Computed values

PBE0-D3(BJ) gives the gas-phase reaction NbOCl3 → NbOCl2 + Cl a length of the Nb-Cl bond to the dissociating ligand before dissociation of 2.276 Å, a Wiberg-Mayer bond order to the leaving group (total) of 0.97, a k_rel (relaxed force constant) of the bond undergoing dissociation of 268 N/m, a QTAIM charge of the leaving ligand in the reactant of -0.54 e and an electronic dissociation energy to unrelaxed fragments of 458 kJ mol⁻¹. PBE0-D3(BJ) gives the gas-phase reaction NbCl3 → NbCl2 + Cl a length of the Nb-Cl bond to the dissociating ligand before dissociation of 2.283 Å, a Wiberg-Mayer bond order to the leaving group (total) of 1.01, a k_rel (relaxed force constant) of the bond undergoing dissociation of 211 N/m, a QTAIM charge of the leaving ligand in the reactant of -0.58 e and an electronic dissociation energy to unrelaxed fragments of 439 kJ mol⁻¹.